DFT results

According to r2SCAN on HSE06 geometries, the oxygen-carbon pair ($\mathrm{O_{i}}$–$\mathrm{C_{Al}}$) in alpha-Al$_{2}$O$_{3}$ (charge +2, spin 1/2, about C1 symmetry, nucleus: Al with 6 O at 1.79 to 2.10 Å, 1.93 Å from the atom with the most spin) has a ²⁷Al quadrupolar coupling constant of 2.92 MHz and a spin density integrated over the atom's Voronoi cell of -0.006 electrons.
According to PBEsol on HSE06 geometries, a carbon-on-aluminum substitution ($\mathrm{C_{Al}}$) in AlN (charge 0, spin 1/2, about Cs symmetry, nucleus: Al with 4 N at 1.87 to 2.00 Å, 3.08 Å from the atom with the most spin, mean of 2 alike) (remark: the sign means little, as η is near 1) has a ²⁷Al quadrupolar coupling constant of 5.25 MHz.